DFT results

1. ilmenite-type TlSbO3 [R-3, rhombohedral]: DD-r2SCANH with spin-orbit coupling minimum direct energy gap less the fundamental gap with the dielectric-dependent hybrid DD-r²SCANH 0.20 eV
2. SrSiF6 (strontium fluorosilicate) [R-3m, rhombohedral]: DD-r2SCANH with spin-orbit coupling minimum direct energy gap less the fundamental gap with the dielectric-dependent hybrid DD-r²SCANH 0.00 eV
3. CdBeS2 [Pna2_1, orthorhombic]: DD-r2SCANH with spin-orbit coupling minimum direct energy gap less the fundamental gap with the dielectric-dependent hybrid DD-r²SCANH 0.00 eV
4. InV3O9 [C2/c, monoclinic]: DD-r2SCANH with spin-orbit coupling minimum direct energy gap less the fundamental gap with the dielectric-dependent hybrid DD-r²SCANH 0.02 eV
5. K(HF)(H2PO4) [P2_1/c, monoclinic]: DD-r2SCANH minimum direct energy gap less the fundamental gap with the dielectric-dependent hybrid DD-r²SCANH 0.00 eV
6. Y2TeSe2 [Pnma, orthorhombic]: DD-r2SCANH with spin-orbit coupling minimum direct energy gap less the fundamental gap with the dielectric-dependent hybrid DD-r²SCANH 0.00 eV
7. Rb2CdSiSe4 [I-42m, tetragonal]: DD-r2SCANH with spin-orbit coupling minimum direct energy gap less the fundamental gap with the dielectric-dependent hybrid DD-r²SCANH 0.00 eV
8. LaSbS3 [P2_1/c, monoclinic]: DD-r2SCANH with spin-orbit coupling minimum direct energy gap less the fundamental gap with the dielectric-dependent hybrid DD-r²SCANH 0.25 eV
9. CaSc2O4 (calcium scandate) [Pnma, orthorhombic]: DD-r2SCANH minimum direct energy gap less the fundamental gap with the dielectric-dependent hybrid DD-r²SCANH 0.00 eV
10. CaTiGeO5 [C2/c]: DD-r2SCANH with spin-orbit coupling minimum direct energy gap less the fundamental gap with the dielectric-dependent hybrid DD-r²SCANH 0.04 eV
11. pyrochlore lanthanum hafnium oxide: DD-r2SCANH with spin-orbit coupling minimum direct energy gap less the fundamental gap with the dielectric-dependent hybrid DD-r²SCANH 0.00 eV
12. ZnSiN2 (zinc silicon nitride) [Pmc2_1, orthorhombic]: DD-r2SCANH with spin-orbit coupling minimum direct energy gap less the fundamental gap with the dielectric-dependent hybrid DD-r²SCANH 0.02 eV
13. Ag2InGaS4 [I-4, tetragonal]: DD-r2SCANH with spin-orbit coupling minimum direct energy gap less the fundamental gap with the dielectric-dependent hybrid DD-r²SCANH 0.00 eV
14. Cd5Se4S [I-4m2, tetragonal]: DD-r2SCANH with spin-orbit coupling minimum direct energy gap less the fundamental gap with the dielectric-dependent hybrid DD-r²SCANH 0.00 eV
15. Cu8GeS6 [Pmn2_1, orthorhombic]: DD-r2SCANH with spin-orbit coupling minimum direct energy gap less the fundamental gap with the dielectric-dependent hybrid DD-r²SCANH 0.00 eV
16. NaLaFeH6 [F-43m, cubic]: DD-r2SCANH with spin-orbit coupling minimum direct energy gap less the fundamental gap with the dielectric-dependent hybrid DD-r²SCANH 0.14 eV
17. InSnCl3 [R-3, rhombohedral]: DD-r2SCANH with spin-orbit coupling minimum direct energy gap less the fundamental gap with the dielectric-dependent hybrid DD-r²SCANH 0.06 eV
18. Sr6ScAl(BO3)6 [R-3]: DD-r2SCANH with spin-orbit coupling minimum direct energy gap less the fundamental gap with the dielectric-dependent hybrid DD-r²SCANH 0.05 eV
19. ZnAl2Se2S2 [C2]: DD-r2SCANH with spin-orbit coupling minimum direct energy gap less the fundamental gap with the dielectric-dependent hybrid DD-r²SCANH 0.05 eV
20. TlSmW2O8 [C2/c, monoclinic]: DD-r2SCANH (remark: 4f levels left out) minimum direct energy gap less the fundamental gap with the dielectric-dependent hybrid DD-r²SCANH 0.10 eV
21. pinchite (Hg5O4Cl2): DD-r2SCANH with spin-orbit coupling minimum direct energy gap less the fundamental gap with the dielectric-dependent hybrid DD-r²SCANH 0.12 eV
22. CuZn2InS4 [I-4]: DD-r2SCANH with spin-orbit coupling minimum direct energy gap less the fundamental gap with the dielectric-dependent hybrid DD-r²SCANH 0.00 eV
23. Sr2ZnS3 [Pnma, orthorhombic]: DD-r2SCANH with spin-orbit coupling minimum direct energy gap less the fundamental gap with the dielectric-dependent hybrid DD-r²SCANH 0.00 eV
24. V2Te2O9 [Fdd2, orthorhombic]: DD-r2SCANH with spin-orbit coupling minimum direct energy gap less the fundamental gap with the dielectric-dependent hybrid DD-r²SCANH 0.00 eV